Calculated properties

r2SCAN+rVV10 run on Ba2 Ge1 Se2 Te2 in #11 finished: stiffness coefficient c11 = 47.3 GPa, stiffness coefficient c12 = 18.2 GPa, stiffness coefficient c13 = 21.4 GPa, stiffness coefficient c22 = 58.1 GPa, stiffness coefficient c23 = 16.8 GPa, stiffness coefficient c33 = 52.6 GPa
r2SCAN run on Ni6 Pt1 V1 in #187 finished: bulk modulus B = 215 GPa